Computed values

Formula, Case, Theory, Remark, ΔE_sub of B relative to the most stable B state there [eV], Energy penalty for interstitial occupancy by B relative to its most stable state there [eV]
boron diffusion along the Σ11 (113)[1-10] symmetric tilt grain boundary in face-centered cubic iridium, -, RPBE, the same calculation in r2SCAN missed its lab check, 0.82, 0.00
B diffusion along the Si-terminated 3C-SiC(111)/Cu(111) coincidence interface, "coincidence-site match of 13:9 surface cells, θ = 13.9°, SiC strain -1.4%, -1.4%", DFT (r2SCAN), this method missed its lab check; an idealized interface, 0.38, 0.00
interphase-boundary diffusion of B along coincidence-matched Rh(111)/Al-terminated α-Al2O3(0001), "coincidence-site match of 3:1 surface cells, θ = 30°, Al2O3 strain -2.2%, -2.2%", DFT (PBEsol), the same calculation in r2SCAN missed its lab check; an idealized interface; the cell's two interfaces act on each other across the thin layer, 1.10, 0.00
B diffusion along the coincidence interface of Ru(0001) with Ta-terminated WC-type TaN(0001), "coincidence-site match of 16:13 surface cells, θ = 13.9°, TaN strain 2.2%, 2.2%", DFT (PBEsol), the same calculation in r2SCAN missed its lab check; an idealized interface, 0.92, 0.00